Calculated properties

| Crystal | Symmetry | Case | Method | Remark | Result | experimental value |
|---|---|---|---|---|---|---|
| MgScAlO4 | R3m | at p = 4 GPa | PET-OMAD-S (machine-learned potential) | - | softest optical mode frequency at q = 0 (negative if unstable) 138.7 cm⁻¹ | - |
| Ti2O3 | R-3m | at 1.5 GPa | PBE | - | softest optical mode frequency at q = 0 (negative if unstable) -103.8 cm⁻¹ | - |
| CuGaO2 | R3m | - | MACE-MPA-0 (machine-learned potential) | - | softest optical mode frequency at q = 0 (negative if unstable) 84.39 cm⁻¹ | - |
| CdI2-type tin diselenide | - | - | LDA | - | softest optical mode frequency at q = 0 (negative if unstable) 129.4 cm⁻¹ | - |
| ZrW2TiSi4 | Pm | - | MACE-MPA-0 (machine-learned potential) | doubtful: it relaxed to a cell whose proportions differ from the given one's by over 8% | softest optical mode frequency at q = 0 (negative if unstable) 63.49 cm⁻¹ | - |
| GeSiO4 | Cmmm | - | rigid-ion Morse (force field) | - | softest optical mode frequency at q = 0 (negative if unstable) 189.4 cm⁻¹ | - |
| Zn2SeTe | P3m1 | +3% (0001) biaxial strain, out-of-plane dimension fixed | Stillinger-Weber (force field) | - | softest optical mode frequency at q = 0 (negative if unstable) 75.25 cm⁻¹ | - |
| Ag4CuPdIn2 | Pmm2 | - | PBE | - | softest optical mode frequency at q = 0 (negative if unstable) 46.18 cm⁻¹ | - |
| cadmium telluride | - | +3% (111) biaxial strain, out-of-plane dimension fixed | bond-order (force field) | - | softest optical mode frequency at q = 0 (negative if unstable) 171.1 cm⁻¹ | - |
| ZnSiN2 | R3m | +1.2% biaxial strain in the (0001) plane | LDA | - | softest optical mode frequency at q = 0 (negative if unstable) 167.5 cm⁻¹ | - |
| CrFeCuIn | P4mm | - | SevenNet-l3i5 (machine-learned potential) | not the ground state | softest optical mode frequency at q = 0 (negative if unstable) 135.1 cm⁻¹ | - |
| baddeleyite (zirconium dioxide) | - | at p = 7.5 GPa | PBEsol | - | softest optical mode frequency at q = 0 (negative if unstable) 175.8 cm⁻¹; mean high-frequency relative permittivity 5.407; orientationally averaged refractive index in the long-wavelength limit 2.325 | ZrO2 (monoclinic, P21/c) at ambient pressure: refractive index 2.13 (at 589 nm); ZrO2 (phase not stated) at ambient pressure: electronic permittivity 4.84 |
| NiSiAs | F-43m | - | PBEsol | - | softest optical mode frequency at q = 0 (negative if unstable) 186.7 cm⁻¹ | - |
| hexagonal Li3Sb | P63/mmc | - | PBE | - | softest optical mode frequency at q = 0 (negative if unstable) 54.63 cm⁻¹; mean high-frequency relative permittivity 8.266; orientationally averaged refractive index in the long-wavelength limit 2.875 | - |
| Li2CdPd | Fm-3m | - | PBEsol | - | softest optical mode frequency at q = 0 (negative if unstable) 96.24 cm⁻¹ | - |
| indium monosulfide | Pnnm | (100) biaxial strain, ε = +3.6% | MACE-MPA-0 (machine-learned potential) | doubtful: it relaxed to a cell whose proportions differ from the given one's by over 8% | softest optical mode frequency at q = 0 (negative if unstable) 45.40 cm⁻¹ | - |